First-principles data

[r²SCAN] Y3Fe2Co7 [R-3m]: net magnetization = 1.2 μ_B/atom
[r2SCAN+rVV10] PdBiSb [F-43m]: λ at the reflectance dip = 620 nm, minimum reflectance of the dip = 58 %
[r²SCAN] KH2C10O8S4 [P-1]: H 1s contribution to N(EF) in states per eV per H atom = 0.00, C 2p contribution to N(EF) in states per eV per C atom = 0.085, O 2p contribution to N(EF) in states per eV per O atom = 0.010, S 3p contribution to N(EF) in states per eV per S atom = 0.38
[r²SCAN] BaPd2Si [P63/mmc]: λ at the reflectance dip = 550 nm, minimum reflectance of the dip = 44 %
[r²SCAN] Li3AgS2 [Ibam]: average atomic basin volume of lithium from Bader analysis = 3.7 Å3, average atomic basin volume of silver from Bader analysis = 23.9 Å3, average atomic basin volume of sulfur from Bader analysis = 34.3 Å3
[r²SCAN] LuMn6Sn6 [P6/mmm]: ⟨q_Bader⟩(Lu) = 1.55 e, ⟨q_Bader⟩(Mn) = 0.26 e, ⟨q_Bader⟩(Sn) = -0.51 e
[r²SCAN] ScCo2IrB [P4/mmm]: ⟨ε2^inter⟩ (800–2500 nm) = 24
[r²SCAN] TiV4Ga [Cmmm]: elastic constant C44 = 78.2 GPa, elastic constant C55 = 57.7 GPa, elastic constant C66 = 72.6 GPa
[r2SCAN+rVV10 shifted to the HSE06 gap] Rb2SiSe4 [C2/m]: refractive index along the b axis at 589 nm = 2.11, RI at 589 nm (11° from the c axis) = 2.12, index of refraction at 21° to the a-axis for a wavelength of 589 nm = 2.59
[r2SCAN+rVV10] K2Fe2SeS3 [P1]: net magnetization = 0.0 μ_B/atom
[HSE06] C16H20CoMo6N6O22 [P-1]: theoretical band-gap energy = 3.0 eV
[r2SCAN+SOC] NaCaB5O9 [P21/c]: valence-band spin splitting = 0.00 meV, valence-band spin-splitting coefficient α = 0.00 eV Å, conduction-band spin splitting = 0.00 meV, conduction-band spin-splitting coefficient α = 0.00 eV Å
[r2SCAN+U] CsTl2CeCl6 [P21/c]: shortest Ce–Cl distance = 2.77 Å, shortest Tl–Cl distance = 3.13 Å, shortest Cs–Cl distance = 3.36 Å
[r2SCAN+SOC] C2HCuN4O2 [P212121]: valence-band spin splitting = 32 meV, conduction-band spin splitting = 10 meV
[r²SCAN] Sc3PtGaAl2Ge2 [Amm2]: Fermi-level density of states g(EF) in the presence of SOC = 0.46 per eV per atom
[r²SCAN] Nb14RhIr [Cmmm]: spectral width of the hyperbolic regime = 0.00 eV, ⟨ε2^inter⟩ (800–2500 nm) = 62